First-principles data

[r2SCAN meta-GGA] BiLu2O2 [I4/mmm, no. 139]: calculated E_gap = 0.00 eV [experimental value: band gap = 0 eV (ThCr2Si2 type, a metal, no gap)]
[r2SCAN meta-GGA] cubic MoC [Fm-3m]: formation energy from the elements = 0.16 eV atom⁻¹ [experimental value: MoC (simple hexagonal, P-6m2): formation enthalpy = -8.4 kJ/mol, or -0.0435 eV/atom (298 K)]
[r²SCAN+rVV10] RbNa5As2 [Immm]: density ρ = 2.31 g/cc, formation energy ΔEcp relative to the most competing phases = 47 meV/atom, atomization energy per atom = 2.06 eV atom⁻¹
[r2SCAN meta-GGA] Ga2Ba6O(10-4) surface [P21/c, no. 14]: E_surf = 0.40 J/m²
[r2SCAN meta-GGA] CuAu-ordered In0.5Ga0.5Sb(100) surface [P-4m2, no. 115]: molecular H2O adsorption energy (DFT, r2SCAN) = -0.66 eV
[r²SCAN, against HSE06's band edges] Zn2GeSiP4 [I-4, no. 82], Pb dopant on a Zn site: depth of the donor charge transition level from the CBM = 0.58 eV, depth of the defect's deepest level from the nearer band edge = 0.83 eV
[r²SCAN+U] Nb8InCo7Sr16O48 [Fm-3m, no. 225]: average sound velocity vm = 4.80 km s⁻¹, highest acoustic velocity v_max over all propagation directions = 7.64 km s⁻¹, minimum acoustic velocity v_min over all propagation directions = 4.18 km s⁻¹, polycrystalline acoustic impedance = 44.5 MRayl, Cahill minimum thermal conductivity κ_min at room temperature = 1.34 W m-1 K-1
[r2SCAN meta-GGA] Au4Pd3Y2 [Cmcm, no. 63], no spin: mean atomic volume = 18.6 Å^3/atom
[B3LYP] Al16Cu15KSe24S8 [P1, no. 1]: total magnetic moment per atom = 0.00 μB/atom
[HSE06 hybrid DFT] AlInHgS4 [I-4, no. 82]: calculated E_gap = 2.59 eV
[r2SCAN meta-GGA] ScHf3N2 [P-3m1]: density ρ = 10.79 g/cc, formation energy ΔEcp relative to the most competing phases = 100 meV/atom, atomization energy per atom = 6.79 eV atom⁻¹, density of states at the Fermi level = 0.79 per eV per atom
[r2SCAN meta-GGA] Sn3GaHf5(11-22) surface [P63/mcm, no. 193]: electron work function = 4.12 eV
[r2SCAN meta-GGA] ZrSnO4 [Cmmm]: calculated minimum direct band gap = 2.84 eV
[r²SCAN+rVV10] Ir3Se8 [R-3, no. 148]: elongation of the Wulff shape = 1.05, flatness of the equilibrium crystal habit = 1, dominant facet family's share of the equilibrium crystal shape (ECS) area = 18 %, mean surface energy of the equilibrium morphology = 0.993 J/m², formation energy of a 5-nanometer particle = -0.216 eV atom⁻¹, sphericity Ψ of the equilibrium particle shape = 0.97
[the study of doping limits (r²SCAN, against HSE06's band edges)] CaAl2Si2-type Mg2BaAs2: upper limit of the Fermi level under n-type doping, measured down from the CBM = -0.68 eV, p-type Fermi-level pinning energy above the valence-band maximum = -0.06 eV, doping limit (lesser of n-type and p-type) = -0.68 eV
[r2SCAN meta-GGA] MoZnN2 [P63mc, no. 186]: density ρ = 7.49 g/cc, formation energy ΔEcp relative to the most competing phases = 8 meV/atom, atomization energy per atom = 4.60 eV atom⁻¹